At the r2SCAN molecular dynamics level, the recoil ejection of SiF from the surface of F-modified (100) Si (2×1 reconstruction, starting termination of one Cl per dimer atom, 3.4 F-for-Cl substitutions per nm²) (individual trajectory after a 8.091 eV surface-normal kick toward the vacuum on SiF as a whole, linked to the slab by 3 Si–Si bonds, its Si located 1.93 Å below the uppermost atom, 1.18 nm² cell at 0 K) shows a strongest force attracting the SiF species back towards the surface of 4.79 eV/Å, a height gain of the SiF at peak restoring force of 1.18 angstrom, a SiF desorption angle, measured from the normal as it comes clear of 27 °, a lateral kinetic energy of SiF as it clears the surface of 0.13 eV, a KE_rot + KE_vib of SiF as it clears the surface of 0.12 eV and a lattice kinetic energy as the departing SiF clears the slab of 0.67 eV.

According to ωB97M-V//r2SCAN+rVV10 with a CCSD(T) cluster correction, the etch step (*O)SiF3 + HF(g) → *OH + SiF4(g) (HF breaking the last Si-O back bond; once the site has reacted with 1 HF) on amorphous SiO2 with 4.1 OH per nm² (at a site where one Si atom starts bonded to F at 1.56, F at 1.57, F at 1.57, O at 1.59 Å, 1.45 nm² cell) (remark: r2SCAN+rVV10 missed its lab check on barriers; one patch of a glass that a learned potential made; one site of one small amorphous model; the saddle covers only part of the step; the surface is metastable, as it has a lower form) has an activation energy E_a, referenced to the adsorbed state of 1.60 eV, a saddle-point energy relative to the separated reactants of 0.93 eV and a reverse activation barrier relative to the adsorbed products of 1.28 eV.

According to r2SCAN ΔSCF on HSE06 geometries, an N atom (bonded to 1 H at 1.02 Å and 3 Al at 1.92 to 1.93 Å; 1.1 Å into the Al0.25Ga0.75N from the interface at the N face (000-1) of Al0.25Ga0.75N) in a stack of Al0.25Ga0.75N(0001) with an overlayer of Al2O3 (remark: atoms' shifts narrowly missed their lab check; one small model of the interface; the glass has partly ordered) has a N 1s XPS peak shift toward higher binding energy from the average position inside the Al0.25Ga0.75N of 0.78 eV.

According to optB88-vdW//rev-vdW-DF2, adsorbed BOC(CF3)(CHC(CF3)(O)) on Ir(111) (remark: the same calculation in rev-vdW-DF2 missed its lab check) has a formation energy relative to BH3(g), H2O(g), CH4(g), HF(g) and H2(g) of 6.02 eV.

According to DD-r2SCAN, an oxygen–silicon defect pair (O_i–Si_Hf) in baddeleyite-type hafnium dioxide (ground-state configuration in each charge state) (remark: not checked against measurements) has a lowest principal value of the force dipole tensor at defect charge q = 0 (positive when it dilates the crystal) of -1.1 eV, a second-largest principal component of the elastic dipole tensor for charge state 0 (positive if the defect expands the lattice) of 9.8 eV and a maximum eigenvalue of the elastic dipole tensor P_ij for q = 0 (positive = expansive) of 13.2 eV.

At the DFT-HSE06 level, a V_O + NH complex near the a-Al2O3/a-InGa3Zn2O8 interface (within non-crystalline InGa3Zn2O8, 0.3 Å from interface no. 1) (remark: one site in one model; the passivant doesn't stay bonded at the defect) shows a net spin polarization N↑ − N↓ in charge state +2 of 2 μ_B and a maximum Hirshfeld spin moment on a single atom (N), charge state +2 of 1.57 μ_B.

At the scalar-relativistic LDA level, a single gas-phase pair of neutral Ni and Ge atoms (lowest electronic state found, relative to the separated-atom limit) (remark: not checked against measurements) shows an interaction energy ΔE_int at 2 Å of -4.541 eV.

According to LAK on r2SCAN geometries, an O atom (bonded to 1 In, 1 Ga and 1 Zn; 1.96 Å from the defect) at interstitial H (charge +1; as a hydroxyl; nearest metals Zn at 2.5 Å, In at 2.6 Å, In at 2.9 Å, In at 3.1 Å and Ga at 3.2 Å) in amorphous phase of In-Ga-Zn-O with 4:2:3 cation stoichiometry (remark: such values missed their lab check; a learned potential made the glass) has a ¹⁷O quadrupole coupling C_Q (eQV_zz/h) of 3.78 MHz.

At the r2SCAN+rVV10//rev-vdW-DF2 level, the decomposition of adsorbed CH2C to adsorbed CHC and adsorbed H on the silicon-terminated (10-11) face of hexagonal MoSi2 (remark: the same calculation in rev-vdW-DF2 missed its lab check) shows an intrinsic activation energy of the surface step, from the adsorbed reactant of 1.39 eV.

According to B2GP-PLYP-D3(BJ)//ωB97X-D3(BJ), the gas-phase reaction e + Ru(C2H4)(CO) → C2H4⁺ + Ru(CO) + 2e (remark: not checked against measurements; a ground state's spin is unsure) has a thermochemical reaction threshold ΔE(0 K) of 12.00 eV.

According to DD-RSH-CAM, a substitutional sodium impurity at the hafnium site (Na_Hf) in ordered Hf0.5Zr0.5O2 in No. 2 (alloy with ordered site occupancies) has a q_max (stable charge states) of 1 e and a lowest stable defect charge state of -3 e.

At the DD-PBE0 level, the O-site N dopant in a-Ga2O3 (3-fold O site, pre-defect bonds to Ga of 1.85/1.85/1.96 Å) (remark: a learned potential made the glass; not checked against measurements, and a related check on crystals missed; a single hole may be bound too weakly; one site in one model) shows a correlation energy U of 0.47 eV.

At the transition-state theory on optB88-vdW//r2SCAN+rVV10 level, the reaction [C6H6N]* + MoO2Cl2 → Cl* + [C6H6N]MoO2Cl at a full inhibitor layer of aniline (bound by aniline + OH* → C6H6N* + H2O; 2.7 per nm²) on amorphous TiO2 film surface with an areal OH density of 4.1/nm² (1.46 nm² supercell, gas pressure 10 Pa) (remark: not checked against measurements; an unconfirmed saddle; one patch of a glass that a learned potential made; with estimated vibrations) shows a log10 k_fwd (k_fwd in s⁻¹, adsorbed reactant) at 400 °C of 6.4.

According to r2SCAN+rVV10, the reaction O-H* + Ru(acac)3 → O-Ru(acac)2* + Hacac (Ru(acac)3 = tris(acetylacetonato)ruthenium) on β-Si3N4(0001) with 6.0 OH and 6.0 NH per nm² (1.50 nm² cell) (remark: the saddle covers only part of the step; the slab has a lower form) has a H–O separation at the saddle point for the bond that forms of 1.55 angstrom, a Ru–O separation at the saddle point for the bond that forms of 2.60 angstrom, an O–H separation at the saddle point for the bond that breaks of 0.99 angstrom, a shorter of the two scissile ruthenium–oxygen bond distances at the transition state of 2.07 angstrom, a ruthenium–oxygen distance in the transition state for the longer of the two such bonds broken in the reaction of 2.50 angstrom and a lower limit of the transition-state imaginary frequency of 76 cm⁻¹.

At the TASK level, a Si vacancy with added 3 H near the interface of SiO2 on Si(001) (model 3) (3.4 Å into the Si from interface 1) (remark: one site in one model; the same calculation in HSE06 missed its lab check) shows a defect level (0/-1) above E_V of silicon of 0.76 eV.

According to r2SCAN + transition-state theory with a kT/h prefactor, non-defect O atom near the interface of a-InGaZn4O7 with an a-Al2O3 overlayer (2.6 Å into the amorphous InGaZn4O7 from interface 2, total charge +1, reaction: O-H → H on another O, sought towards the channel's middle) (remark: one path at one site in one model; not checked against measurements) has a log10(k_f/s⁻¹) with zero-point energy correction at 125 °C of 0.8, a log10(k_f/s⁻¹) with zero-point energy correction at 400 °C of 6.0, a decadic logarithm of the ZPVE-corrected rate constant of the reverse reaction in s⁻¹ at 125 °C of 2.6 and a decadic logarithm of the ZPVE-corrected rate constant of the reverse reaction in s⁻¹ at 400 °C of 7.1.

According to CCSD(T)//PBE0-D3(BJ), the gas-phase reaction [GaH2(NEtMe)]2 → 2 GaH2(NEtMe) (remark: not checked against measurements) has a reaction enthalpy for dissociation at 298 K of 197.4 kJ/mol.

According to ωB97M-V/SMD//B3LYP-D4 with 12 explicit outer waters and a learned potential's vibrations, the aqueous conversion of [Bi(HO2)2(H2O)4]⁺ (octahedral, singlet, ligand bound by 2 O, protonated at O ×2) to [Bi(HO2)2(H2O)5]⁺ (pentagonal bipyramidal, singlet, ligand bound by 2 O, protonated at O ×2) (balanced by liquid water; ligand, in any protonation state: peroxide) (remark: not checked against measurements; unsure by about 10 kJ/mol) has a standard free energy change ΔG° at 25 °C of 3.0 kJ/mol.

According to r2SCAN on r2SCAN+rVV10 geometries, the reaction Si-CH3 + HF → Si-F + CH4 of one molecule with one Si-CH3 bond in organosilicate glass (SiCOH) with two methyl groups to three Si (modelled as Si27C18O45H54) (at one 1.83 Å bond picked for a low transition state, with the attacked Si bonded to 3 O and 1 C, and the leaving C to 3 H and 1 Si at angles of 110°, 111° and 113° to the bond) (remark: barely checked against measurements; the glass is a bond-switching model; probably about 0.2 eV too low, to judge by coupled cluster on molecules) has a transition state energy E_TS (referenced to the free gas and pristine glass) of 1.40 eV and a reaction barrier measured from the molecule's most stable state beside the bond of 1.73 eV.

According to detailed balance with unit sticking on optB88-vdW//rev-vdW-DF2, ScCp2Cl adsorbed on Al/Sc-terminated Al3Sc(111) (remark: the same calculation in rev-vdW-DF2 missed its lab check on binding energies) has a log₁₀ of the desorption rate coefficient in s⁻¹ at 200 °C of 2.2, a log₁₀ of the desorption rate coefficient in s⁻¹ at 300 °C of 4.9 and a log₁₀ of the desorption rate coefficient in s⁻¹ at 400 °C of 6.7.

At the rev-vdW-DF2//r2SCAN+rVV10 level, the etch step *AlBr + *Br → AlBr2(g) (the Al is an adatom, and takes Br from the terrace) on RuAl(110) with 1.0 bromine atoms per square nanometre on the terrace (periodic surface cell, 1.00 nm² in area) (remark: not checked against measurements; its electronic state is in doubt; r2SCAN+rVV10's magnetism here may be an artefact) shows a reaction energy with the adsorbed products as the final state of 0.44 eV.

At the RPBE//r2SCAN+rVV10 level, the etch reaction GaF3(s) + NH3(g) → GaF3(NH3)(g) of bulk GaF3 in R-3c (remark: only r2SCAN+rVV10 has a lab check's verdict) shows an overall reaction energy per removed atom of -0.16 eV.

At the HSE06 on r2SCAN+rVV10 geometries level, Pbcn-phase HfO2 with Be substituting 6.25% of the cations, compensated by O vacancies at 3.12% of O sites (σ = 0, single SQS configuration, Hf30Be2O62) (remark: not checked against measurements) shows a calculated electronic band gap (counting any defect levels) of 5.83 eV.

At the r2SCAN with half a core hole level, an O atom (neighbours Zn at 1.95 Å (which has 4 O), Zn at 2.00 Å (4 O), Zn at 2.05 Å (4 O), In at 2.06 Å (6 O)) in underdense amorphous InGaZnO4 of density 4.75 g/cm³ (sample 3, generated by quenching, no defect introduced, smeared by 1 eV, energy axis anchored to the peak position measured for ZnO) (remark: such values missed their lab check; a learned potential made the glass) shows an O K-edge XANES peak energy (peak 5 of 5) of 546.7 eV.

According to ωB97X-D3(BJ), the addition reaction MoO2I2 + H2 → MoH(O)(OH)I2 in the gas phase has a q(Mo) (Hirshfeld, reactant 1) of 0.75 e, a hydrogen-hydrogen internuclear separation in the reacting bond of the second reactant of 0.76 angstrom and a second-reactant H–H Mayer bond order for the bond that reacts of 1.00.

According to r2SCAN+rVV10, a surface Ru atom (bonded to 9 Ru, and to Br of the adsorbate; level with the adsorbate-free surface's top heavy atom; one of 4 alike) beside intact adsorbed HfBr4 on clean Ru(0001) (coverage 0.99 × 10¹⁴ cm⁻²) has a minimum Ru–Ru bond length of 2.56 angstrom, a d_max(Ru–Ru) of 2.75 angstrom and a distance from surface Ru to the bonded Br atom of the adsorbate of 2.79 angstrom.

At the transition-state theory on r2SCAN+rVV10 level, methoxo(methyl)bis(methylcyclopentadienyl)hafnium adsorbed on Cu2O(100) with 5.6 bridging OH per nm² (a model of copper's native oxide) (1.43 nm² cell) (remark: not checked against measurements) shows an activation energy of non-dissociative desorption at 250 °C (Arrhenius) of 1.13 eV, a log10 of the frequency factor for molecular desorption in s⁻¹ at 250 °C of 19.6, a log10 of the rate constant for non-dissociative desorption in s⁻¹ at 150 °C of 6.2, a log10 of the rate constant for non-dissociative desorption in s⁻¹ at 250 °C of 8.7, a log10 of the rate constant for non-dissociative desorption in s⁻¹ at 350 °C of 10.5 and a log10 of the rate constant for non-dissociative desorption in s⁻¹ at 450 °C of 11.7.

According to DFT-HSE06, a substitutional carbon impurity at the tantalum site (C_Ta) in tritantalum pentanitride in No. 63 (8f position, CN = 6 (N), average neighbour distance 2.09 Å) (remark: not checked against measurements) has a (3+/−) thermodynamic transition level above the valence band edge of 1.01 eV and a (3+/−) thermodynamic transition level below the conduction band edge of 1.26 eV.

According to a collision-limit estimate on CCSD(T)//PBE0-D3(BJ), the gas-phase reaction Ti(nPr)(OMe)3 → Ti(OMe)3 + nPr (remark: not checked against measurements) has a log10 of the upper limit to the high-pressure-limit rate constant (s⁻¹) at 200 °C of -4.2, a log10 of the upper limit to the high-pressure-limit rate constant (s⁻¹) at 300 °C of 0.3 and a log10 of the upper limit to the high-pressure-limit rate constant (s⁻¹) at 400 °C of 3.5.

According to r2SCAN+rVV10, a shorted capacitor of tetragonal (P4mm) BaTiO3 (001) between TiN(001) electrodes (17 cation planes thick, ending in TiO2, rock-salt TiN strained to fit the film, abrupt single-domain model) (remark: this method missed its lab check; the electrode is strained by up to 6.1%; carriers spilled into the film in r2SCAN+rVV10, so barriers and fields reflect a pinned band edge, not the interface; includes any change in the interface's bonding) has a switching-induced shift of the electron injection barrier (P away from minus toward the electrode) of 0.18 eV, an n-type SBH difference between polarization states (away from minus toward the electrode, scaled to large film thickness) of 0.23 eV and an effective screening length of the electrodes of 0.029 angstrom.

According to rev-vdW-DF2, atomic Si adsorbed on Ni/Si-terminated NiSi(111) precovered with 7.8 O per nm² (slab area 1.16 × 10⁻¹⁴ cm² per cell) (remark: the surface itself rearranges; the layer rearranges into a lower form than its reference; the layer has a lower arrangement that the search missed; the search may have missed a lower arrangement of the layer) has a net QTAIM charge on the adsorbate of 0.19 e, a work function change upon adsorption, ΔΦ of -0.09 eV and a highest-frequency harmonic mode of the adsorbate of 356 cm⁻¹.

According to scalar-relativistic ωB97M-V, an isolated pair of neutral P and Cd atoms (lowest electronic state found, head-on collision, by centre-of-mass energy) (remark: not checked against measurements) has a minimum internuclear distance at a collision energy of 1 eV of 2.027 angstrom, a minimum internuclear distance at a collision energy of 3 eV of 1.830 angstrom, a minimum internuclear distance at a collision energy of 10 eV of 1.571 angstrom, a minimum internuclear distance at a collision energy of 30 eV of 1.304 angstrom, a minimum internuclear distance at a collision energy of 100 eV of 1.021 angstrom and a minimum internuclear distance at a collision energy of 300 eV of 0.793 angstrom.